Computed values

| Formula | Space group | Functional | Result |
|---|---|---|---|
| Ti₆InBi | No. 38 | r2SCAN | states at Fermi level with spin-orbit coupling 0.74 per eV per atom |
| SrIrZnSn | No. 160 | r2SCAN | states at Fermi level with spin-orbit coupling 0.27 per eV per atom |
| MgBi₂ | No. 12 | r2SCAN+rVV10 | states at Fermi level with spin-orbit coupling 0.40 per eV per atom |
| Hf₂NbIn | No. 123 | r2SCAN | states at Fermi level with spin-orbit coupling 0.83 per eV per atom |
| HfRhPt | P63/mmc | r2SCAN | states at Fermi level with spin-orbit coupling 0.56 per eV per atom; cohesive energy with spin-orbit coupling 6.46 eV/atom |
| CaVSb3 | Pbcm | r2SCAN+rVV10 | states at Fermi level with spin-orbit coupling 0.22 per eV per atom |
| Ba₈Pt₅ | No. 38 | r2SCAN | states at Fermi level with spin-orbit coupling 0.47 per eV per atom |
| Sr₂Au₆SiAs | No. 59 | r2SCAN | states at Fermi level with spin-orbit coupling 0.37 per eV per atom |
| Zr₂FeIr₂CuAl₂ | No. 115 | r2SCAN | states at Fermi level with spin-orbit coupling 0.52 per eV per atom; cohesive energy with spin-orbit coupling 5.64 eV/atom |
| La2IrSi3 | P6/mmm | r2SCAN | states at Fermi level with spin-orbit coupling 0.33 per eV per atom; cohesive energy with spin-orbit coupling 5.66 eV/atom |
| CaZrTiIr₂ | No. 119 | r2SCAN | states at Fermi level with spin-orbit coupling 0.69 per eV per atom; cohesive energy with spin-orbit coupling 5.77 eV/atom |
| IrCu₂Zn₆ | No. 164 | r2SCAN | states at Fermi level with spin-orbit coupling 0.31 per eV per atom; cohesive energy with spin-orbit coupling 2.66 eV/atom |
| Hf₂Ni₆Al | No. 164 | r2SCAN | states at Fermi level with spin-orbit coupling 0.43 per eV per atom; cohesive energy with spin-orbit coupling 5.24 eV/atom |
| YIrSi | No. 14 | r2SCAN | states at Fermi level with spin-orbit coupling 0.27 per eV per atom; cohesive energy with spin-orbit coupling 6.15 eV/atom |
| HfCoAl₅ | No. 123 | r2SCAN | states at Fermi level with spin-orbit coupling 0.30 per eV per atom; cohesive energy with spin-orbit coupling 4.52 eV/atom |
| Am₂O₂Br | No. 12 | r2SCAN | states at Fermi level with spin-orbit coupling 0.92 per eV per atom |